Computed values

- Ag5Au3S4 (R-3m): HSE06 calculated energy gap 1.94 eV